{"formula": "DB_In (back bonds to 2 As + 1 O) near the Al2O3/InAs interface on the In-terminated (001) face of InAs", "case": "0.7 Å into the InAs from interface 2, the lower cation-terminated (001) face of InAs against Al2O3, total charge 0, reaction: In• + NH3 → In-NH2 + H", "xc": "DFT-r2SCAN", "remark": "one path at one site in one model; the released atom ends up bonded, not free; more than one step, with one saddle converged; a carrier stays in the bands, so the reacting atoms have another charge; only H's modes are counted, with one too many at the saddle; not checked against measurements", "ZPE correction to the forward barrier (H) [eV]": -0.154, "ΔE_ZPE‡ (forward, D) [eV]": -0.109, "zero-point energy correction to the reverse barrier for hydrogen [eV]": -0.009, "ΔZPE‡_rev (D) [eV]": -0.007, "zero-point energy of the products minus that of the reactants, with hydrogen [eV]": -0.144, "zero-point vibrational energy (ZPVE) correction to the energy of reaction, deuterium case [eV]": -0.102}